DFT results

KNaTiO3 [I4mm] by r2SCAN meta-GGA (remark: without LO-TO splitting) → top zone-centre optical mode 810 cm-1
weberite-type Sm3NbO7 [C2221] by r2SCAN meta-GGA (remark: without LO-TO splitting) → top zone-centre optical mode 830 cm-1
Cs2AgNbTe4 [Fddd] by r2SCAN+rVV10 (remark: without LO-TO splitting) → top zone-centre optical mode 263 cm-1
Rb2LiAlF6 [Fm-3m] by r2SCAN meta-GGA (remark: without LO-TO splitting) → top zone-centre optical mode 543 cm-1
LuPaO4 [R-3m] by r2SCAN meta-GGA (remark: without LO-TO splitting) → top zone-centre optical mode 625 cm-1
KB2PO6 [Cc] by r2SCAN+rVV10 (remark: without LO-TO splitting) → top zone-centre optical mode 1464 cm-1
Ba2ReO5(CN) [P4mm] by r2SCAN+rVV10 (remark: without LO-TO splitting) → top zone-centre optical mode 2073 cm-1
KNO3 [R3m] by r2SCAN meta-GGA (remark: without LO-TO splitting) → top zone-centre optical mode 1372 cm-1